Calculated properties

r2SCAN+rVV10 run on Ba2Pt2In (C2/c) finished: D_calc = 9.54 g/cc, energy relative to competing phases = -9 meV/atom, cohesive energy of the solid = 4.68 eV/atom, DOS at E_F = 0.30 per eV per atom
DFT (r2SCAN) run on ZrIr7 (Fm-3m) finished: D_calc = 20.14 g/cc, energy relative to competing phases = 13 meV/atom, cohesive energy of the solid = 7.33 eV/atom, DOS at E_F = 0.60 per eV per atom
DFT (r2SCAN) run on W15Ru48Ir (Fmm2) finished: D_calc = 14.44 g/cc, energy relative to competing phases = 3 meV/atom, cohesive energy of the solid = 6.76 eV/atom, DOS at E_F = 0.93 per eV per atom
r2SCAN+rVV10 run on MgGa2GeN4 (I-42m) finished: D_calc = 5.28 g/cc, energy relative to competing phases = 23 meV/atom, cohesive energy of the solid = 4.60 eV/atom
DFT (r2SCAN) run on spinel CuRh2S4 (Fd-3m) finished: D_calc = 5.60 g/cc, energy relative to competing phases = -46 meV/atom, cohesive energy of the solid = 4.38 eV/atom, DOS at E_F = 0.75 per eV per atom; vs observed: density 5.48 g/cm³ (cuprorhodisite)
r2SCAN+rVV10 run on Ta5W (C2/m) finished: D_calc = 17.23 g/cc, energy relative to competing phases = 9 meV/atom, cohesive energy of the solid = 8.38 eV/atom, DOS at E_F = 1.02 per eV per atom
DFT (r2SCAN) run on Bi2OsO6 (C2/c) finished: D_calc = 9.96 g/cc, energy relative to competing phases = -17 meV/atom, cohesive energy of the solid = 4.54 eV/atom, DOS at E_F = 0.23 per eV per atom
DFT (r2SCAN) run on Pd72GeSi23 (P1) finished: D_calc = 9.97 g/cc, energy relative to competing phases = 0 meV/atom, cohesive energy of the solid = 4.83 eV/atom, DOS at E_F = 0.21 per eV per atom
DFT (r2SCAN) run on CoNbO4 (I41md) finished: D_calc = 5.85 g/cc, energy relative to competing phases = 68 meV/atom, cohesive energy of the solid = 5.92 eV/atom
DFT (r2SCAN) run on Re7B3 (P6_3mc) finished: D_calc = 18.64 g/cc, energy relative to competing phases = 12 meV/atom, cohesive energy of the solid = 7.26 eV/atom, DOS at E_F = 0.47 per eV per atom; vs observed: density 18.629 g/cm³ (X-ray)
DFT (r2SCAN) run on Au5ZnGa (Cm) finished: D_calc = 15.83 g/cc, energy relative to competing phases = 45 meV/atom, cohesive energy of the solid = 3.17 eV/atom, DOS at E_F = 0.25 per eV per atom
vdW-DF3-opt2 run on Sc2NCl2 (P-3m1) finished: D_calc = 3.44 g/cc, energy relative to competing phases = -50 meV/atom, DOS at E_F = 0.28 per eV per atom
DFT (r2SCAN) run on GdNiBi (F-43m) finished: D_calc = 10.32 g/cc, energy relative to competing phases = 4 meV/atom, cohesive energy of the solid = 4.37 eV/atom
DFT (r2SCAN) run on Ti2TaSn (Cmcm) finished: D_calc = 9.17 g/cc, energy relative to competing phases = -9 meV/atom, cohesive energy of the solid = 5.45 eV/atom, DOS at E_F = 0.86 per eV per atom
DFT (r2SCAN) run on BiAl(BO3)2 (C2) finished: D_calc = 4.35 g/cc, energy relative to competing phases = 26 meV/atom, cohesive energy of the solid = 5.99 eV/atom
r2SCANh run on NiCd4Zn3Sn8Sb16 (I-4) finished: D_calc = 5.76 g/cc, energy relative to competing phases = 41 meV/atom
r2SCAN+U run on In3CrF6 (R-3) finished: D_calc = 5.15 g/cc, energy relative to competing phases = 20 meV/atom
r2SCAN+rVV10 run on ScV3O9 (P21/m) finished: D_calc = 4.37 g/cc, energy relative to competing phases = 72 meV/atom, cohesive energy of the solid = 6.18 eV/atom
DFT (r2SCAN) run on ordered Ga0.75Al0.25P (I-42m) finished: D_calc = 3.67 g/cc, energy relative to competing phases = 3 meV/atom, cohesive energy of the solid = 3.78 eV/atom
r2SCAN+rVV10 run on CoNbTe2 (P2_1/c) finished: D_calc = 7.42 g/cc, energy relative to competing phases = 76 meV/atom, cohesive energy of the solid = 4.57 eV/atom, DOS at E_F = 0.47 per eV per atom
DFT (r2SCAN) run on BaSb2O(BO3)2 (P6_3/m) finished: D_calc = 5.01 g/cc, energy relative to competing phases = 71 meV/atom, cohesive energy of the solid = 5.46 eV/atom
DFT (r2SCAN) run on Zr3Ga3Al (Cmcm) finished: D_calc = 6.39 g/cc, energy relative to competing phases = 87 meV/atom, cohesive energy of the solid = 4.77 eV/atom, DOS at E_F = 0.52 per eV per atom
DFT (r2SCAN) run on Ru7B3 (P63mc) finished: D_calc = 10.84 g/cc, energy relative to competing phases = 72 meV/atom, cohesive energy of the solid = 6.41 eV/atom, DOS at E_F = 0.81 per eV per atom; vs observed: density 10.789 g/cm³ (X-ray)
DFT (r2SCAN) run on Ir16O45(NO3) (R32), no spin finished: D_calc = 9.29 g/cc, cohesive energy of the solid = 4.49 eV/atom, DOS at E_F = 0.487 per eV per atom
r2SCAN+rVV10 run on Y5Bi4Te (I4/m) finished: D_calc = 7.61 g/cc, energy relative to competing phases = 1 meV/atom, cohesive energy of the solid = 4.69 eV/atom, DOS at E_F = 0.23 per eV per atom
r2SCAN+rVV10 run on Pr2Pt4Zn3 (Cmce) finished: D_calc = 12.69 g/cc, energy relative to competing phases = 4 meV/atom, DOS at E_F = 0.34 per eV per atom
DFT (r2SCAN) run on Cu2ZnIn2S5 (C222_1) finished: D_calc = 4.63 g/cc, energy relative to competing phases = 3 meV/atom, cohesive energy of the solid = 3.58 eV/atom
DFT (r2SCAN) run on Cu2MgSiSeS3 (Pmn2_1) finished: D_calc = 3.79 g/cc, energy relative to competing phases = 12 meV/atom, cohesive energy of the solid = 3.99 eV/atom
r2SCAN+U run on Nb4VO12 (P1) finished: D_calc = 4.75 g/cc, energy relative to competing phases = 49 meV/atom
DFT (r2SCAN) run on B1 YSb finished: D_calc = 5.84 g/cc, energy relative to competing phases = -310 meV/atom, cohesive energy of the solid = 4.73 eV/atom, DOS at E_F = 0.11 per eV per atom; vs observed: density 5.97 g/cm³ (cubic), cohesive energy 911 kJ/mol (heats of formation)
DFT (r2SCAN) run on ScTi2VC4 (Cmmm) finished: D_calc = 4.84 g/cc, energy relative to competing phases = 49 meV/atom, cohesive energy of the solid = 6.83 eV/atom, DOS at E_F = 0.15 per eV per atom
DFT (r2SCAN) run on Y3Si5ON9 (Pbcm) finished: D_calc = 4.26 g/cc, energy relative to competing phases = -26 meV/atom, cohesive energy of the solid = 6.30 eV/atom